When Ti<sub>2</sub>CaSrO<sub>6</sub> in Fm-3m, cubic is calculated with SCAN, the E<sub>f</sub> is -3.49 eV atom⁻¹.
We ran rVV10 on WMo3Te8 in P-6m2 (+3% uniaxial strain along [1-100]) and found that its average volume per atom is 27.0 Å³/atom.
When InScYN<sub>3</sub> in C2/m, monoclinic (at 8 GPa) is calculated with WC, the electron effective mass is 0.39 mₑ.
We ran r2SCAN+D3(BJ) on InB<sub>5</sub>N<sub>6</sub> in P-62m, hexagonal and found that its electron effective mass is 0.40 mₑ.